crystal  space group  case  functional  result
ordered Hg0.25Zn0.75Te  I-42m  carriers: both  HSE06 hybrid DFT  smallest HSE06 direct gap between the first and second conduction bands near the band edge 1.02 eV; minimum vertical separation between the two lowest conduction bands near the CBM (HSE06, up to 5 eV) 1.02 eV; HSE06 hole effective mass along the lightest direction 0.44 m_0; largest principal hole effective mass (HSE06) 0.45 m_0; hole density-of-states effective mass (HSE06) 0.48 m_0; assured m*_DOS,h (HSE06) 0.48 m_0
FeCoB2  Pmc21  (102) surface  r2SCAN meta-GGA  E_surf 2.20 J/m^2